First-principles data

| compound | symmetry | method | N(E) within ~0.2 eV of E_F [states/eV per atom] | DOS spin polarization near E_F [%] | largest single-site spin moment (m_max) [Bohr magnetons] |
|---|---|---|---|---|---|
| rubidium cobalt fluoride (Rb2CoF6) | #225 | DFT (PBEsol) | 0.896 | -100 | 0.801 |